Calculated properties

* WMo2 (space group Fmmm), -1% uniaxial strain along [001]: PBEsol volume 15 Å³/atom
* Ti$_{3}$WO$_{8}$ (space group C2/m, No. 12): AM05+U computed band gap 0.0 eV
* WBa$_{3}$S$_{6}$ (space group Fm-3m, No. 225), at 3 GPa: PBE volume 28 Å³/atom
* Mn$_{5}$BaO$_{7}$ (space group P6$_{3}$mc, No. 186): PBE+U largest spin moment on one atom 4.490 μB
* GeS, sheet, +1.5% uniaxial strain along a shortest lattice vector, other dimensions held: PBE+D3 electron affinity 3.3 eV
* MnGa2PbO6 (space group R-3), at 3 GPa: r2SCAN net magnetic moment 0.3 μB/atom
* MoTiC (space group P31m, No. 157): PET-MAD-S 1.6 (machine-learned potential) elastic constant C44 109.3 GPa
* Ga$_{2}$BP$_{3}$ (space group P3m1, No. 156): PBEsol volume 17 Å³/atom
* In$_{2}$Sb$_{2}$Se$_{3}$Te$_{3}$ (space group Imm2, No. 44), -3% uniaxial strain along [001]: LDA volume 27 Å³/atom
* Cd$_{5}$ZnTe$_{6}$ (space group P31m, No. 157), -1% biaxial strain in the (0001) plane: WC volume 32 Å³/atom
* SnGe$_{2}$O$_{3}$ (space group I4/mmm, No. 139): SevenNet-0 (machine-learned potential) volume 17 Å³/atom
* PbCdI4 (space group R-3m): PBE+D3(BJ) formation energy -0.9 eV/atom